Simulation summary

At the HSE06 level, a neutral yttrium-on-ruthenium antisite (Y_Ru) (site 2 of 2) in AuRu2Y5 (space group Fmmm) (32 atoms/cell) shows an electronic density of states near the Fermi level (within about 0.4 eV) of 0.735 states/eV per atom. At the HSE06 level, B3Co6Ge2Hf3Si (space group Fmm2) shows an electronic density of states near the Fermi level (within about 0.4 eV) of 0.264 states/eV per atom and a mixing energy relative to HfCo2BSi and HfCo2BGe in the I4mm structure of 3.125 meV atom⁻¹. According to r2SCAN+SOC, Ba5La3S8 (space group R-3m) has an electronic density of states near the Fermi level (within about 0.4 eV) of 0.346 states/eV per atom. At the HSE06 level, N substituting for C in TiCrC2 (space group P63/mmc) (1 in 16) shows an electronic density of states near the Fermi level (within about 0.4 eV) of 0.136 states/eV per atom. At the PBEsol level, tantalum replacing plutonium (Ta_Pu) in rock-salt PuSe (1/16 substitution) shows an electronic density of states near the Fermi level (within about 0.4 eV) of 2.803 states/eV per atom, a spin polarisation of the electronic states near the Fermi level of 89.36 %, a total spin magnetic moment of the cell of 85.8 Bohr magnetons and a largest local spin magnetic moment μ_spin of 5.071 Bohr magnetons. At the r2SCAN level, In3LaSc2 (space group P4/mmm) shows an electronic density of states near the Fermi level (within about 0.4 eV) of 0.697 states/eV per atom. According to SOGGA11, titanium replacing scandium (Ti_Sc) (site 1 of 3) in C2Ge2Sc3Zr (space group P3m1) (1/12 substitution) has an electronic density of states near the Fermi level (within about 0.4 eV) of 0.276 states/eV per atom. At the LDA level, Ag2Co6CuIrAl6 (space group I4mm) shows an electronic density of states near the Fermi level (within about 0.4 eV) of 0.888 states/eV per atom, a spin polarisation of the electronic states near the Fermi level of -43.54 % and a largest local spin magnetic moment μ_spin of 1.490 Bohr magnetons. According to LDA, CGa2Mo2 (space group P6_3/mmc) has an electronic density of states near the Fermi level (within about 0.4 eV) of 0.405 states/eV per atom. At the r2SCAN level, Ti2Nb3MoSi2 (space group C2) shows an electronic density of states near the Fermi level (within about 0.4 eV) of 1.063 states/eV per atom and a mixing energy relative to Nb5MoSi2 and Ti5MoSi2 in the P-4m2 structure of 9.683 meV atom⁻¹. According to r2SCAN, a neutral niobium vacancy (V_Nb) in MoNNb (space group P3m1) (27 atoms/cell) has an electronic density of states near the Fermi level (within about 0.4 eV) of 0.474 states/eV per atom. According to r2SCAN+D3(BJ), silicon replacing gallium (Si_Ga) in GaMg2O6Pt (space group R3) (1/4 substitution) has an electronic density of states near the Fermi level (within about 0.4 eV) of 0.378 states/eV per atom. At the PBEsol level, tantalum replacing zirconium (Ta_Zr) in Ni2Si2Zr (space group I4/mmm) (1/5 substitution) shows an electronic density of states near the Fermi level (within about 0.4 eV) of 0.600 states/eV per atom. At the HSEsol level, tungsten replacing vanadium (W_V) (site 1 of 3) in C3Ta2TiV3 (space group P3m1) (1/12 substitution) shows an electronic density of states near the Fermi level (within about 0.4 eV) of 0.331 states/eV per atom. According to HSE06, niobium replacing tantalum (Nb_Ta) in IrTa (space group P4/mmm) (25% Nb doping) has an electronic density of states near the Fermi level (within about 0.4 eV) of 0.622 states/eV per atom. According to SOGGA, Bi substituting for Sn (next to 2 Ge and 2 Sn) in Sn2Ge3 (space group C2) (1 in 12) has an electronic density of states near the Fermi level (within about 0.4 eV) of 0.159 states/eV per atom. According to PBEsol, a neutral native tin interstitial (Sn_i) in AlMgSn2Sr (space group I-4m2) (45 atoms/cell) has an electronic density of states near the Fermi level (within about 0.4 eV) of 0.376 states/eV per atom. According to TASK, a neutral titanium-on-scandium antisite (Ti_Sc) (next to 4 Ti and 8 Zr) in HfSc2TiZr4 (space group P4/mmm) (32 atoms/cell) has an electronic density of states near the Fermi level (within about 0.4 eV) of 1.276 states/eV per atom. According to r2SCAN, gold replacing cobalt (Au_Co) in CsCl-type CoSi (space group Pm-3m) (3.7% Au doping) has an electronic density of states near the Fermi level (within about 0.4 eV) of 0.510 states/eV per atom, a spin polarisation of the electronic states near the Fermi level of -60.95 %, a total spin magnetic moment of the cell of 22.76 Bohr magnetons and a largest local spin magnetic moment μ_spin of 0.975 Bohr magnetons. At the PBEsol level, a neutral calcium-on-yttrium antisite (Ca_Y) in CaGaIr2Y (space group C2) (35 atoms/cell) shows an electronic density of states near the Fermi level (within about 0.4 eV) of 0.495 states/eV per atom. According to PBEsol, Fe12PtPd3 (space group Im-3m) has an electronic density of states near the Fermi level (within about 0.4 eV) of 1.188 states/eV per atom, a spin polarisation of the electronic states near the Fermi level of -40.47 % and a largest local spin magnetic moment μ_spin of 2.702 Bohr magnetons. At the r2SCAN level, HfTiAl2 (space group P4/mmm) shows an electronic density of states near the Fermi level (within about 0.4 eV) of 0.730 states/eV per atom. At the PBEsol level, selenium replacing oxygen (Se_O) (site 2 of 2) in KNb2O6Sr (space group Cmmm) (1/18 substitution) shows an electronic density of states near the Fermi level (within about 0.4 eV) of 0.189 states/eV per atom. At the PBEsol level, Pt substituting for Ir in A15 V3Ir (space group Pm-3n) (1 in 8) shows an electronic density of states near the Fermi level (within about 0.4 eV) of 0.861 states/eV per atom.